DFT results

Formula  Case  Method  Remark  Result
GaAlAs2 in the P-4m2 structure with 6.25% substitution of Ga by Zn (6.8×10²⁰ cm⁻³)  ordered alloy, periodic array of neutral dopants, at the undoped r2SCAN lattice, no spin-orbit coupling  LAK on r2SCAN geometries  not checked against measurements  impurity potential seen by holes 0.21 eV from EV at a crystal momentum transfer of 0.55 Å⁻¹ (rms matrix element × V_cell) 9 eV Å³
c-Ge (Fd-3m) at a substitutional Be doping level of 6.8×10²⁰ cm⁻³ (atomic fraction 1.56%)  periodic array of neutral dopants, at the undoped r2SCAN lattice, no spin-orbit coupling, conduction band edge taken at L  HSE06 on r2SCAN geometries  not checked against measurements  impurity potential seen by holes 0.38 eV from EV at a crystal momentum transfer of 0.55 Å⁻¹ (rms matrix element × V_cell) 67 eV Å³
hexagonal 2H-MoTe2 (P63/mmc) with Mo sites 3.12% occupied by V (4.1×10²⁰ dopants/cm³)  bulk layered crystal, periodic array of neutral dopants, at the undoped r2SCAN+rVV10 lattice, no spin-orbit coupling  TASK on r2SCAN+rVV10 geometries  not checked against measurements  impurity potential seen by holes 0.13 eV from EV at a crystal momentum transfer of 0.89 Å⁻¹ (rms matrix element × V_cell) 68 eV Å³
BAs (F-43m) with C on 6.25% of the As sites (2.3×10²¹ cm⁻³)  periodic array of neutral dopants, at the undoped r2SCAN lattice, no spin-orbit coupling  r2SCAN  not checked against measurements  impurity potential seen by holes 0.52 eV from EV at a crystal momentum transfer of 0.93 Å⁻¹ (rms matrix element × V_cell) 27 eV Å³
beryllium-doped BP (F-43m) with a dopant concentration of 6.7×10²⁰ atoms/cm³ (1.56% of the boron replaced)  periodic array of neutral dopants, at the undoped r2SCAN lattice, no spin-orbit coupling  HSE06 on r2SCAN geometries  not checked against measurements  impurity potential seen by holes 0.33 eV from EV at a crystal momentum transfer of 0.60 Å⁻¹ (rms matrix element × V_cell) 30 eV Å³
InAlP2 in the P-4m2 structure with 6.25% substitution of In by Be (6.8×10²⁰ cm⁻³)  ordered alloy, periodic array of neutral dopants, at the undoped r2SCAN lattice, no spin-orbit coupling  TASK on r2SCAN geometries  not checked against measurements  impurity potential seen by holes 0.19 eV from EV at a crystal momentum transfer of 0.55 Å⁻¹ (rms matrix element × V_cell) 23 eV Å³
GaSb (space group F-43m) doped with Cd to 1.1×10²¹ cm⁻³ (6.25% substitution of Ga)  periodic array of neutral dopants, at the undoped r2SCAN+rVV10 lattice, no spin-orbit coupling  LAK on r2SCAN geometries  not checked against measurements  impurity potential seen by holes 0.32 eV from EV at a crystal momentum transfer of 0.73 Å⁻¹ (rms matrix element × V_cell) 110 eV Å³
silicon-doped GaSb (F-43m) with a dopant concentration of 2.7×10²⁰ atoms/cm³ (1.56% of the antimony replaced)  periodic array of neutral dopants, at the undoped r2SCAN+rVV10 lattice, no spin-orbit coupling  TASK on r2SCAN geometries  not checked against measurements  impurity potential seen by holes 0.22 eV from EV at a crystal momentum transfer of 0.45 Å⁻¹ (rms matrix element × V_cell) 26 eV Å³
AlAs (space group F-43m) doped with Be to 1.4×10²¹ cm⁻³ (6.25% substitution of Al)  periodic array of neutral dopants, at the undoped r2SCAN lattice, no spin-orbit coupling  LAK on r2SCAN geometries  not checked against measurements  impurity potential seen by holes 0.18 eV from EV at a crystal momentum transfer of 0.78 Å⁻¹ (rms matrix element × V_cell) 38 eV Å³